Q: What does collision-limit rate theory on ωB97M-V//ωB97X-D3(BJ) give for the reaction SnCl₂ + CH₃CH(CH₃)OH → Sn(CH₃CH(CH₃)O)Cl + HCl in the gas phase (remark: this method missed its lab check on rates; no saddle was found, and the real rate may be far lower)?
A: The log10 rate constant (upper bound, cm3 molecule-1 s-1, 100 °C, high-P limit) is -17.5, the log10 rate constant (upper bound, cm3 molecule-1 s-1, 200 °C, high-P limit) is -16.1, the log10 rate constant (upper bound, cm3 molecule-1 s-1, 300 °C, high-P limit) is -15.2 and the log10 rate constant (upper bound, cm3 molecule-1 s-1, 400 °C, high-P limit) is -14.5.

Task: estimate the RPBE//r²SCAN+rVV10 result for the reaction AlCl3(g) → AlCl2* + Cl* (dissociative adsorption) at two bonded surface atoms (bare Si and bare Si) on otherwise H-covered Si(110) (1.25 nm² cell) (remark: r2SCAN+rVV10 missed its lab check on barriers; a higher saddle may lie on the way; the saddle covers only a later part of the step; the saddle covers only part of the step).
Answer: E_a,rev -0.01 eV

Q: What does HSE06 ΔSCF give for a Si atom (bonded to 1 H at 1.48 Å and 4 O at 1.70 to 1.78 Å; bonded to the added H; 4.1 Å into the amorphous SiO2 from the interface) at interstitial H (charge -1; 4.5 Å into the amorphous SiO2 from the interface) in a stack of amorphous SiO₂ with an amorphous Al₂O₃ overlayer (remark: atoms' shifts narrowly missed their lab check; one small model of the interface; the frozen core made Si's shifts 12% too large in test molecules)?
A: The Si 2p binding energy shift with respect to the same atom without the defect is -2.33 eV.

Task: estimate the TASK on r²SCAN+rVV10 geometries result for a shorted capacitor of polar (Pca21) HfO2 (001) between Zr-ended ZrB2(0001) electrodes (8 cation planes thick, AlB2-type ZrB2 strained to fit the film, abrupt single-domain model, polarization counted from cubic fluorite) (remark: the same calculation in HSE06 missed its lab check).
Answer: electron barrier Φ_e at the interface with negative bound polarization charge 1.51 eV, electron barrier Φ_e at the interface with positive bound polarization charge 0.84 eV, Schottky barrier for holes Φ_Bp (P away from the contact) 4.29 eV and Φ_p (P pointing toward the interface) 4.97 eV

Task: estimate the r2SCAN result for B migration by the interstitial mechanism in Ni2Si (space group Pnma) (at the highest saddle for diffusion within the (100) plane, B next to 4 Ni and 2 Si).
Answer: shortest boron-nickel distance 1.82 Å, shortest boron-silicon distance 2.06 Å, separation of the boron atom from the closest ideal B-neighboring nickel lattice site 1.32 Å and B jump distance 2.24 Å

Task: estimate the r²SCAN+rVV10 result for an Al atom (in C2H6Al; bonded to 2 C, and to 4 W of the surface) of the adsorbed product of the step AlHMe2 → AlMe2* + H* on bare W(110) (coverage 0.88 per nm²) (remark: the product may have lower forms).
Answer: smallest bonded Al–C distance 1.95 Å, distance from Al to its farthest bonded C neighbor 2.06 Å, shortest Al(adsorbate)–W(surface) bond length 2.67 Å, d_max(Al–W) to the surface 3.20 Å and height z (z = 0 at the top heavy atom of the adsorbate-free surface) 2.2 Å

Q: What does DLPNO-CCSD(T)/CBS//B3LYP-D4 plus ωB97M-V/SMD solvation give for Si–Ge oxidation by HO₂⁻(aq) in SiGe modeled as the SiH₂F-GeH₃ cluster (stepwise oxidative pathway, 1 M etchant, 3 added explicit waters) (remark: this method missed its lab check; ωB97M-V's barriers for Ge and SiGe are far above those from measured etch rates)?
A: The Gibbs free energy of activation ΔG‡ at 25 °C for the greatest climb from the reactants or any previously reached minimum is 17.3 kJ mol⁻¹ and the common logarithm of the transition-state theory (TST) rate per bond per second in 1 molar etchant at 25 °C is 9.8.

Task: estimate the RPBE ΔSCF on r²SCAN+rVV10 geometries result for a surface Mo atom (bonded to 10 Mo, and to 2 C and Co of the adsorbate; 0.2 Å above the adsorbate-free surface's top heavy atom; one of 3 alike) beside intact adsorbed CoCp2 on bare Mo(110) surface (areal coverage of 0.89 per square nanometer) (remark: its lab check passed, but had no case like this; partly dissociated, with a bond stretched by over 18%).
Answer: BE(Mo 3d5/2) relative to the Fermi edge with single-line experimental calibration 227.78 eV and Mo 3d5/2 CLS relative to the substrate component -0.11 eV

Task: estimate the DD-r²SCAN result for Mg on Al's site next to Zn on Al's site in α-Al2O3 (space group R-3c) (in its lowest form at each charge) (remark: the supercell may bias an open shell's anisotropy; not checked against measurements).
Answer: algebraically smallest eigenvalue of P_ij, the elastic dipole tensor, in the 0 charge state (positive if the crystal expands) 11.0 eV, intermediate eigenvalue of the elastic dipole tensor in charge state 0 (positive for lattice expansion) 19.5 eV and largest principal value of the elastic dipole tensor in charge state 0 (positive for lattice expansion) 23.1 eV

Task: estimate the LC-ωPBE-D3(BJ)/SMD//B3LYP-D4 result for the aqueous oxidation of the Si-Si bond of SiHF2-SiH3 (a cluster model of silicon) by H2O2 with HCl (3 further explicit waters, etchant at 1 mol/L, its parts already together, an alternative to the lowest path found, one-step oxidation) (remark: this method missed its lab check).
Answer: Gibbs free energy of activation ΔG‡ at 25 °C for the greatest climb from the reactants or any previously reached minimum 97.1 kJ mol⁻¹

Task: estimate the r²SCAN+rVV10//rev-vdW-DF2 result for the reaction MoBr* + H* → Mo* + HBr* on Mo/Si-terminated tetragonal MoSi2(110) (remark: this method puts whole depositions too far uphill).
Answer: ΔE_rxn (species adsorbed separately) 2.02 eV

Task: estimate the CCSD(T)//ωB97X-D3(BJ) result for the gas-phase dissociation Ti(NH2)3(NMe2) → Ti(NH2)3 + NMe2 (remark: not checked against measurements).
Answer: bond dissociation energy at 0 K 3.47 eV

Q: What does transition-state theory with Eckart tunneling on ωB97M-V//ωB97X-D3(BJ) give for the gas-phase protolysis SiBr3I + HI → SiBr2I2 + HBr (remark: this method missed its lab check on rates)?
A: The log₁₀[k_∞(100 °C)/(cm³ molec⁻¹ s⁻¹)] is -38.5, the log₁₀[k_∞(200 °C)/(cm³ molec⁻¹ s⁻¹)] is -33.1, the log₁₀[k_∞(300 °C)/(cm³ molec⁻¹ s⁻¹)] is -29.6 and the log₁₀[k_∞(400 °C)/(cm³ molec⁻¹ s⁻¹)] is -27.1.

Task: estimate the RPBE on r²SCAN geometries result for copper impurity atoms dissolved in ruthenium monosilicide (space group Pm3̄m) (chemical potentials bounded by the elemental phases or spontaneous vacancy formation, competing compounds not considered) (remark: the same calculation in r2SCAN missed its lab check; may not be converged with the cell's size; this route is in doubt).
Answer: equilibrium E_a for Si-vacancy-assisted diffusion from the ground-state site, Ru-rich 2.21 eV and Q (V_Si mechanism, equilibrium, Si-rich, from the most stable site) 2.68 eV

Q: What does r2SCAN give for an In atom (with a share of the trapped electrons; neighbours O at 2.09, 2.14, 2.31 and 2.47 Å; nearest metal Ga at 2.91 Å; 2.96 Å from the defect) at interstitial H (charge -1; as a hydroxyl; nearest metals Ga at 2.4 Å, In at 2.4 Å, Ga at 2.5 Å, Zn at 2.6 Å and Ga at 2.7 Å) in amorphous In-Ga-Zn oxide (In:Ga:Zn = 1:4:1) (remark: such values missed their lab check, which had only other elements; a learned potential made the glass; metals trap two of the electrons, and in HSE06 such forms are almost never as stable as charge +1)?
A: The ¹¹⁵In NMR quadrupolar coupling parameter C_Q is 229 MHz and the asymmetry parameter η of the electric field gradient tensor is 0.37.

Q: What does rev-vdW-DF2 on r²SCAN+rVV10 geometries give for one Ca atom on substrate-free monolayer 1H-MoSe₂ with an isolated O_Se point defect in the top Se sublayer (remark: not checked against measurements; assumes that the spin changes freely)?
A: The E_a for penetration of the sheet from above, from the landing site is 4.11 eV, the through-sheet diffusion barrier from below, starting at the landing site is 3.24 eV and the trans-sheet penetration energy barrier measured from the deepest adsorption or binding site is 4.31 eV.

Q: What does r²SCAN+rVV10 give for Li/P co-doped zinc-blende GaN (12.5% Li and 12.5% P, as fractions of cation sites) (zero pressure, one Ga₃₆Li₆P₆N₄₈ SQS)?
A: The average effective coordination number of Ga is 3.8, the d_mean(Ga), bond length is 1.927 Å, the average effective coordination number of P is 3.7, the d_mean(P), bond length is 1.670 Å, the average effective coordination number of Li is 3.8 and the d_mean(Li), bond length is 1.993 Å.

Task: estimate the rev-vdW-DF2//r²SCAN+rVV10 result for the reaction O-GaMe2* + AcOH → O-GaMe(OAc)* + CH4 (co-reactant's ligand exchange; following O-H* + GaMe3 → O-GaMe2* + CH4; the grafted Ga is bonded to one O and one OH of the surface) on α-cristobalite SiO₂(101) at a hydroxyl coverage of 4.9 nm⁻² (one OH per silanol Si) (cell area 1.63 nm²) (remark: not checked against measurements; includes a rearrangement after desorption).
Answer: desorption energy of the gas-phase product -0.19 eV

Q: What does r2SCAN give for the recoil ejection of TiH from the surface of initially bare TiN(100), then modified (added H: 8.4 per nm²) (kick along the outward normal to the group TiH as a whole, which has 4 Ti-N and 1 Ti-H bonds to the surface and whose Ti lies 2.78 Å below the highest atom, 0.71 nm² cell at 0 K)?
A: The mean titanium-nitrogen bond length to the surface before the kick is 2.10 Å, the length of the Ti-H bond anchoring it to the surface prior to recoil is 2.26 Å, the pre-kick Ti-H bond length in the group is 1.79 Å, the pre-recoil total Bader charge of the fragment is 1.20 e, the Bader partial charge on the recoil titanium atom before it is kicked is 1.75 e and the mean Bader charge ⟨q_H⟩ of its bonding partners before the recoil is -0.72 e.

Q: What does transition-state theory on r²SCAN+rVV10 give for the reaction Si-O + CH3OH → Si-OCH3 + H-O of one molecule with one Si-O bond in organosilicate glass (SiCOH) with one methyl group to three Si (modelled as Si30C10O55H30) (at one 1.62 Å bond picked as typical, with the attacked Si bonded to 4 O, and the leaving O to 2 Si at an angle of 136° to the bond) (remark: not checked against measurements; the glass is a bond-switching model; the highest of 2 saddles; no tunnelling or back reaction)?
A: The log10 prefactor (s⁻¹, incl. ZPE term, 900 °C) is 12.4.

Q: What does HSE06 give for a W(As) center in monoclinic arsenic triselenide (space group P2₁/c) (4e site, 3 × Se at avg. 2.43 Å, all Δμ = 0 vs. the pure elements) (remark: a lower state may be missing; a hybrid suits this metal reservoir poorly; not checked against measurements)?
A: The formation energy for E_F in the middle of the band gap is 1.73 eV, the energetically most favorable charge state, Fermi level halfway between VBM and CBM is 0.00 e, the E_f(q = +2, E_F = E_VBM) is 0.42 eV, the E_f(q = +1, E_F = E_VBM) is 1.01 eV, the E_f(q = 0, E_F = E_VBM) is 1.73 eV and the E_f(q = -1, E_F = E_VBM) is 3.16 eV.

Q: What does PBE0-D3(BJ)/SMD//B3LYP-D4 give for H₂O₂ + Ge(OH)(GeH₃)₂(OGeH₃) → Ge(OH)(OOH)(GeH₃)₂ + GeH₃(OH) (in water) (un-ionized molecules at 1 M in pure water, without explicit solvation) (remark: checked against only a few measurements)?
A: The ΔG_rxn at 25 °C is 3.1 kJ mol⁻¹.

Task: estimate the PBE0-D3(BJ)/SMD//B3LYP-D4 with no outer waters result for the aqueous conversion of [WO2(C3H3O4)2(OH)]⁻ (distorted octahedral, singlet, ligand bound by 3 carboxyl O, protonated at carboxyl O ×2) to [WO(C3H2O4)(C3H3O4)(OH)2]⁻ (octahedral, singlet, ligand bound by 3 carboxyl O, protonated at carboxyl O) (balanced by liquid water; ligand, in any protonation state: malonate) (remark: not checked against measurements).
Answer: standard Gibbs energy difference (products − reactants) at 25 °C -6.6 kJ mol⁻¹

Q: What does r²SCAN+rVV10 give for one triplet O2 molecule in glassy Y₂Si₂O₇ (static structure, most stable location in one simulation box, center-to-nearest-atom distance in undisturbed glass: 2.42 Å, shortest O···O contact: 2.53 Å) (remark: a learned potential made the glass; the search can miss sites where the gas takes an electron or reacts)?
A: The maximum guest harmonic frequency in the frozen-host approximation is 1570 cm^-1, the 2nd highest guest harmonic frequency in the frozen-host approximation is 250 cm^-1, the harmonic vibrational frequency of the guest's 3rd highest mode with the glass atoms frozen is 230 cm^-1, the 4th highest harmonic vibrational wavenumber of the guest in the rigid glass is 180 cm^-1, the 5th highest harmonic vibrational wavenumber of the guest in the rigid glass is 150 cm^-1 and the 6th highest harmonic vibrational wavenumber of the guest in the rigid glass is 110 cm^-1.